{"compound": "VTiCrS4", "space_group": "Cm", "method": "r²SCAN", "hole mass (along b) [m_e]": 0.92, "hole mass (at 13° from c) [m_e]": 2.5, "hole mass (at 13° from the normal to the bc plane) [m_e]": 4.2}